When interfacial Co in the Cu(111)/Al2O3(0001) coincidence interface (alpha polymorph of Al2O3, O-terminated) (most favorable segregation site, 1 solute per 0.72 nm², supercell with 13:4 surface cells, rotation angle 13.9°, in-plane strains in Al2O3 of -4.2% and -4.2%) is calculated with r²SCAN (remark: an idealized interface, with no sites tried inside the Al2O3; the host has moments that may be an artifact), the nearest O neighbor distance of the Co solute is 1.89 angstrom, the nearest Cu neighbor distance of the Co solute is 2.40 angstrom, the Bader charge of the Co solute is 0.99 e, the m_Hirshfeld of the Co solute is 2.39 μ_B and the Voronoi polyhedral volume of the Co solute atom is 10.4 Å^3.